HSE06//r2SCAN+rVV10 gives GaN(10-10) from a bare start, with 3.0 N per nm² substituted, each by 3 F (cell area 0.99 nm²) a vacuum level offset between the modified and unmodified surfaces (modified minus unmodified), referenced to the bulk-like region of the slab of 3.51 eV. RPBE//r2SCAN+rVV10 gives Cl-covered GaAs(110) at a coverage of 17.7 Cl atoms/nm², starting from the clean surface (cell area 1.35 nm²) (remark: a rebuilt layer, which a real surface needn't reach; r2SCAN+rVV10 missed its lab check on level shifts) a vacuum level offset between the modified and unmodified surfaces (modified minus unmodified), referenced to the bulk-like region of the slab of 1.69 eV. rev-vdW-DF2//r2SCAN+rVV10 predicts that H-terminated Ge(100)-(2×1), one H per dimer atom, with 1.6 HF per nm² adsorbed (cell area 1.28 nm²) (remark: a rebuilt layer, which a real surface needn't reach; r2SCAN+rVV10 missed its lab check on level shifts) has a vacuum level offset between the modified and unmodified surfaces (modified minus unmodified), referenced to the bulk-like region of the slab of 0.34 eV. HSE06//r2SCAN+rVV10 predicts that hydroxylated MgO(111), with 13.1 bridging OH per nm², after replacing 9.8 OH per nm² by Cl (0.92 nm² cell) (remark: a rebuilt layer, which a real surface needn't reach) has a vacuum level offset between the modified and unmodified surfaces (modified minus unmodified), referenced to the bulk-like region of the slab of 3.39 eV. HSE06//r2SCAN+rVV10 gives the clean (001) surface of anatase TiO2 with 3.1 O nm⁻² exchanged for Br at a ratio of 2 Br per O (cell area 1.28 nm²) (remark: a rebuilt layer, which a real surface needn't reach; the starting surface has a lower form) a vacuum level offset between the modified and unmodified surfaces (modified minus unmodified), referenced to the bulk-like region of the slab of 1.25 eV. r2SCAN+rVV10 gives the reconstructed clean β-Si3N4(0001) surface after replacement of 2.7 N atoms per nm² with 3 Br each (cell area 1.50 nm²) (remark: a rebuilt layer, which a real surface needn't reach) a vacuum level offset between the modified and unmodified surfaces (modified minus unmodified), referenced to the bulk-like region of the slab of 0.03 eV. HSE06//r2SCAN+rVV10 gives initially bare tetragonal SrTiO3(001), SrO-ended, after adsorbing 0.8 HCl per nm² (1.21 nm² cell) a vacuum level offset between the modified and unmodified surfaces (modified minus unmodified), referenced to the bulk-like region of the slab of 1.14 eV. RPBE//r2SCAN+rVV10 gives 4H-SiC(0001)–H (one H per topmost Si) after Cl substitution at 3.1 sites per nm² (cell area 0.98 nm²) (remark: on the hexagonally stacked one of this polytype's two terraces; r2SCAN+rVV10 missed its lab check on level shifts) a vacuum level offset between the modified and unmodified surfaces (modified minus unmodified), referenced to the bulk-like region of the slab of 0.39 eV. rev-vdW-DF2//r2SCAN+rVV10 gives S-adsorbed Si(100) (θ = 1.7 S/nm², clean starting surface: p(2×2), buckled dimers) (cell area 1.18 nm²) (remark: r2SCAN+rVV10 missed its lab check on level shifts) a vacuum level offset between the modified and unmodified surfaces (modified minus unmodified), referenced to the bulk-like region of the slab of 0.14 eV.